Calculated properties

| Formula | Space group | Theory | Remark | Result |
|---|---|---|---|---|
| HfSi₆C₄Ge₃ | R3m | LAK | - | theoretical band gap 0.00 eV |
| CuSrPbO₃ | Imm2 | PBE+rVV10L | doubtful: it includes the strain energy of another functional's geometry | energy of formation -1.53 eV per atom |